LDA predicts that Pb₂CdSeSTe (Cm) has a formation energy per atom of -0.45 eV/atom.
PBEsol gives YNiSi (P6₃/mmc) a lattice constant a of 3.929 Å, a cell parameter along the c axis of 7.917 Å, a density of 5.511 g/cm³ and an average distance from each atom to its closest neighbor of 2.516 Å.
PET-MAD-S 1.6 (machine-learned potential) predicts that ordered Cd₀.₈Zn₀.₂Te (Imm2) has a formation energy per atom of -0.58 eV/atom.
LDA predicts that ZrTiAu (I4mm) (remark: doubtful: the average over energy may be far from the value at the Fermi level itself, and can even change the other way) has a mean density of states in a window of roughly ±0.2 eV centred on E_F of 0.644 states/eV per atom.
r2SCAN gives HgGe2ZnTe4 (C2/m) a lowest zone-center optical phonon frequency (negative if imaginary) of 37.67 cm⁻¹.
BLYP gives Pt₅Zn (Cmmm) a mean density of states in a window of roughly ±0.2 eV centred on E_F of 0.992 states/eV per atom.
PBEsol predicts that NbMo2 (P4/nmm) has a bulk modulus K of 244 GPa.
r2SCAN gives W₂N (ditungsten nitride) (P6₃/mmc) (under biaxial strain of +1.6% in the (0001) plane, other dimensions fixed) a lowest zone-center optical phonon frequency (negative if imaginary) of 19.20 cm⁻¹.